With r²SCAN, we obtain for RuRh6Zn (#123) an interband imaginary permittivity ε″ at 0.5 eV of 139, an interband imaginary permittivity ε″ at 0.75 eV of 108, an interband imaginary permittivity ε″ at 1 eV of 94, an interband imaginary permittivity ε″ at 1.25 eV of 105, an interband imaginary permittivity ε″ at 1.5 eV of 69 and an interband imaginary permittivity ε″ at 2 eV of 35.
Calculations on CaCu5Al2 (#71) with r²SCAN yield an interband imaginary permittivity ε″ at 0.5 eV of 108, an interband imaginary permittivity ε″ at 0.75 eV of 65, an interband imaginary permittivity ε″ at 1 eV of 40, an interband imaginary permittivity ε″ at 1.25 eV of 26, an interband imaginary permittivity ε″ at 1.5 eV of 18 and an interband imaginary permittivity ε″ at 2 eV of 6.0.
Calculations on EuCr2As2 (#139) with r²SCAN yield an interband imaginary permittivity ε″ at 3 eV of 10 and an interband imaginary permittivity ε″ at 5 eV of 9.0.
Calculations on Pt2AuSi4 (#166) with r²SCAN yield an interband imaginary permittivity ε″ at 0.5 eV of 38, an interband imaginary permittivity ε″ at 0.75 eV of 32, an interband imaginary permittivity ε″ at 1 eV of 28, an interband imaginary permittivity ε″ at 1.25 eV of 21, an interband imaginary permittivity ε″ at 1.5 eV of 21 and an interband imaginary permittivity ε″ at 2 eV of 17.
Calculations on IrPdAl2 (#225) with r²SCAN yield an interband imaginary permittivity ε″ at 3 eV of 7.5 and an interband imaginary permittivity ε″ at 5 eV of 5.2.
Calculations on YNi4Pt (#65) with r²SCAN yield an interband imaginary permittivity ε″ at 0.5 eV of 65, an interband imaginary permittivity ε″ at 0.75 eV of 54, an interband imaginary permittivity ε″ at 1 eV of 46, an interband imaginary permittivity ε″ at 1.25 eV of 37, an interband imaginary permittivity ε″ at 1.5 eV of 30 and an interband imaginary permittivity ε″ at 2 eV of 22.
With r²SCAN, we obtain for Sc8NSe4S3 (R-3m) an interband imaginary permittivity ε″ at 3 eV of 3.9 and an interband imaginary permittivity ε″ at 5 eV of 7.8.
With r2SCAN+rVV10, we obtain for BaZrSb2 (R-3m) an interband imaginary permittivity ε″ at 3 eV of 9.4 and an interband imaginary permittivity ε″ at 5 eV of 6.9.